DFT results

Formula; Symmetry; System; Functional; Remark; ω_max(Γ) [cm^-1]
LuHfGe4; Pm; -; PBEsol; "doubtful: it relaxed to a cell whose proportions differ from the given one's by over 8%; without LO-TO splitting"; 243
tetragonal ZrMoN; #129; at 12 GPa; HSE06; without LO-TO splitting; 611
monoclinic Ba2SnPbO6; #12; +2% uniaxial strain along [100], other dimensions held; MACE-MPA-0 (machine-learned potential); without LO-TO splitting; 612
orthorhombic CdSnPAs; #24; +2% biaxial strain in the (100) plane; PET-OMAD-S (machine-learned potential); without LO-TO splitting; 311
Hf3TaN; Pm-3m; -; LDA; without LO-TO splitting; 562
MgZnCuInS4; I-4; +2.25% shear strain between [001] and [110]; r2SCAN; without LO-TO splitting; 353
TiMo7; P4/mmm; -1% biaxial strain in the (001) plane; PBEsol; without LO-TO splitting; 305
rhombohedral LuGaB2O6; #148; -; PET-OMAD-S (machine-learned potential); without LO-TO splitting; 1204